DFT results

compound  system  theory  remark  result
a-MoO₃ surface (4.1 OH nm⁻²) representing the native oxide of molybdenum  reaction O-H* + Mo(NtBu)2(NMe2)2 → O-Mo(NtBu)2(NMe2)* + HNMe2 (Mo(NtBu)2(NMe2)2 = bis(tert-butylimido)bis(dimethylamido)molybdenum), supercell area of 1.46 nm²  HSE06-D3(BJ)//r2SCAN+rVV10  not checked against measurements; one patch of a glass that a learned potential made  reaction energy from the separated reactants to the adsorbed products -1.92 eV; net reaction energy with reactants and products at infinite separation -1.15 eV; energy required to desorb the gaseous product 0.77 eV
bare Mo(110) surface  reaction MoO2Cl2 → MoO2Cl* + Cl* at a full inhibitor layer of 1,3-dimethylimidazol-2-ylidene (bound by IMe → C5H7N2* + ½ H2; 2.6 per nm²), less one molecule per cell,, 1.54 nm² surface unit cell, gas-phase pressure of 10 Pa  transition-state theory on rev-vdW-DF2//r2SCAN+rVV10  not checked against measurements; a structure isn't fully relaxed; from a constrained structure, not a true saddle; its electronic state is in doubt; with estimated vibrations  Arrhenius activation energy of the surface reaction starting from the adsorbed state at 400 °C 0.95 eV; common logarithm of the forward reaction rate coefficient (per second, from the adsorbed state) at 400 °C 6.1; log10(k_−1/s⁻¹) for the reverse step at 400 °C 10.8; log10 of the site-normalised forward rate (s⁻¹) at 400 °C, reverse step neglected 4.2